According to rev-vdW-DF2, the band of the O-H stretch of weakly hydrogen-bonded OH bonded to Si (the lower in wavenumber of 2 such; 3 modes per cell) at the reacting site before the step O-H* + Si(nPr)(OMe)3 → O-Si(nPr)(OMe)2* + MeOH on α-cristobalite SiO2(101) with 4.9 single silanols per nm² (1.6 nm² cell) (remark: such values missed their lab check in r2SCAN+rVV10) has an intensity-weighted harmonic frequency ΣI_iω_i/ΣI_i of 3538 cm⁻¹.